According to transition-state theory on rev-vdW-DF2//r²SCAN+rVV10 (no better than guessing on published processes), the initial uptake of tricarbonyl(1,3-cyclohexadiene)ruthenium with no inhibitor on clean TiN(100) vs. a-SiO₂ with 4.1 OH/nm² (precursor at 10 Pa) (remark: this method missed its lab check on sticking probabilities; first steps on ideal surfaces, not a film's selectivity; one patch of a glass that a learned potential made; the limits are for a further step that takes 1 s or no time; the slab has a lower form; this approach missed its lab check on selectivity; uptake on SiO2 may be too low; uptake on TiN(100) may be too high) has a lower-bound log₁₀ uptake-rate ratio, TiN(100)/SiO₂, at 150 °C of -1.4, a lower-bound log₁₀ uptake-rate ratio, TiN(100)/SiO₂, at 250 °C of -1.1, a lower-bound log₁₀ uptake-rate ratio, TiN(100)/SiO₂, at 350 °C of -1.0, an upper bound of the log10 uptake-rate ratio of TiN(100) to SiO₂ at 150 °C of 12.9, an upper bound of the log10 uptake-rate ratio of TiN(100) to SiO₂ at 250 °C of 12.1 and an upper bound of the log10 uptake-rate ratio of TiN(100) to SiO₂ at 350 °C of 9.7.